First-principles data

compound	space group	system	functional	remark	result
bare m-HfO2(001) surface	-	surface Hf atom (bonded to 6 O, and to Co of the adsorbate; 1.1 Å below the adsorbate-free surface's top heavy atom) beside intact adsorbed CoCp(CO)2, coverage 0.95 per nm²	r2SCAN on r2SCAN+rVV10 geometries	the surface is metastable, as it has a lower form; a bond of the surface opens	Bader charge of Hf (ground state) 2.52 e
ordered Hf0.5Zr0.5O2	Pc	nearest-neighbor Y_{Hf}–F_{O} pair, polar orthorhombic phase, Hf and Zr in alternate (001) planes, charge 0, on the O site with 2 Hf at 2.04 to 2.13 Å and 1 Zr at 2.17 Å	r²SCAN	-	Bader charge of Hf (one atom 3.0 Å from the defect's centre) 2.66 e; Bader charge of O (mean over 2 atoms 3.1 Å from the defect's centre) -1.33 e; Bader charge of O (mean over 2 atoms 3.3 Å from the defect's centre) -1.35 e; Bader charge of O (one atom 3.4 Å from the defect's centre) -1.32 e; Bader charge of O (one atom 3.5 Å from the defect's centre) -1.34 e; Bader charge of O (one atom 4.8 Å from the defect's centre) -1.34 e
α-cristobalite SiO2(101) with 2.4 OSiMe3 and 2.4 OH per nm²	-	Hf atom (in a molecule with no bond to the surface; bonded to 4 O) of intact adsorbed Hf(OMe)4, coverage 0.61 per nm²	r2SCAN on r2SCAN+rVV10 geometries	one of several forms of this termination	Bader charge of Hf (ground state) 2.55 e; Bader charge of Hf (with the core hole, counting its charge) 2.70 e; adsorbate's gain of Bader electrons with the core hole (which overstates the charge transfer) 0.09